SevenNet-0+D3(BJ) (machine-learned potential) run on orthorhombic Sc₃In₂GaN₆ (#38), neutral V_N center (site 6 of 6), supercell size: 24 atoms, reference: pure elements finished: E_form = 3.26 eV